First-principles data

With DFT-r2SCAN, we obtain for the (20-3) surface of NaAu3O4 (C2/m) a γ$_{surf}$ of 0.3 J m-2. With r2SCAN+rVV10, we obtain for the (02$\bar{1}$) surface plane of KNaS$_{2}$O$_{7}$ (P$\bar{1}$, no. 2) a γ$_{surf}$ of 0.3 J m-2. Calculations on the (012) surface plane of Fe$_{2}$CuGe$_{2}$ (Pmma, no. 51) with DFT-r2SCAN yield a γ$_{surf}$ of 1.6 J m-2. With DFT-r2SCAN, we obtain for the (0001) surface plane of MnPt$_{2}$Al$_{4}$ (R$\bar{3}$m, no. 166) a γ$_{surf}$ of 1.6 J m-2. Calculations on the (110) surface plane of Ba$_{2}$Cu$_{2}$O$_{3}$ (C2/m, no. 12) with DFT-r2SCAN yield a γ$_{surf}$ of 0.5 J m-2. With r2SCAN+rVV10, we obtain for the (31$\bar{2}$) surface plane of PbI$_{2}$Cl$_{2}$ (C2/c, no. 15) (remark: perhaps lowered by a distortion) a γ$_{surf}$ of 0.1 J m-2. Calculations on the (103) surface of FeCo3Ni3 (I4mm) with DFT-r2SCAN yield a γ$_{surf}$ of 2.5 J m-2. With r2SCAN+rVV10, we obtain for the (100) surface of chalcopyrite LiInTe2 (I-42d) (remark: perhaps lowered by a distortion) a γ$_{surf}$ of 0.5 J m-2. Calculations on the (010) surface plane of GaSe$_{2}$ (P$\bar{1}$, no. 2) with r2SCAN+rVV10 yield a γ$_{surf}$ of 0.1 J m-2. With r2SCAN+rVV10, we obtain for the (101) surface plane of MgZn$_{2}$Te$_{3}$ (Cc, no. 9) a γ$_{surf}$ of 0.4 J m-2. With r2SCAN+rVV10, we obtain for the (40-1) surface of SbI (C2/m) a γ$_{surf}$ of 0.2 J m-2. Calculations on the (11$\bar{3}$) surface plane of double perovskite Sr$_{2}$YSbO$_{6}$ with DFT-r2SCAN yield a γ$_{surf}$ of 1.4 J m-2. With DFT-r2SCAN, we obtain for the (010) surface plane of Ti$_{4}$Cr$_{2}$Ge$_{5}$ (Ibam, no. 72) a γ$_{surf}$ of 1.5 J m-2. With DFT-r2SCAN, we obtain for the (111) surface plane of Sr$_{2}$OTe (P4/nmm, no. 129) a γ$_{surf}$ of 0.4 J m-2. Calculations on the (111) surface of K4BaNb5O15 (C2/m) with DFT-r2SCAN yield a γ$_{surf}$ of 1.0 J m-2. With r2SCAN+U, we obtain for the (102) surface of TlBa2Cr2F11 (I4/mmm) a γ$_{surf}$ of 0.4 J m-2. With DFT-r2SCAN, we obtain for the (120) surface of NiPdSi2 (Pmc21) (no spin) a γ$_{surf}$ of 1.5 J m-2. Calculations on the (101) surface plane of chalcopyrite CdSnAs$_{2}$ with r2SCAN+rVV10 yield a γ$_{surf}$ of 0.7 J m-2. With DFT-r2SCAN, we obtain for the (01$\bar{1}$5) surface plane of Nd$_{3}$Th$_{8}$ (R$\bar{3}$m, no. 166) a γ$_{surf}$ of 1.1 J m-2. With DFT-r2SCAN, we obtain for the (101) surface plane of Sc$_{4}$Pt$_{7}$Si$_{2}$ (Pbam, no. 55) a γ$_{surf}$ of 1.8 J m-2. With DFT-r2SCAN, we obtain for the (11$\bar{2}$0) surface plane of ThCu$_{2}$Sn (P6$_{3}$/mmc, no. 194) a γ$_{surf}$ of 1.4 J m-2. With DFT-r2SCAN, we obtain for the (021) surface of monazite-type LaAsO4 (P21/c) a γ$_{surf}$ of 0.7 J m-2. With DFT-r2SCAN, we obtain for the (0001) surface plane of omega-phase Zr a γ$_{surf}$ of 1.9 J m-2. Experimentally, Zr (α (hcp), P63/mmc) has a mean surface energy of 1.9 J/m². Calculations on the (110) surface plane of Zr$_{8}$Bi (Cmcm, no. 63) with DFT-r2SCAN yield a γ$_{surf}$ of 1.5 J m-2.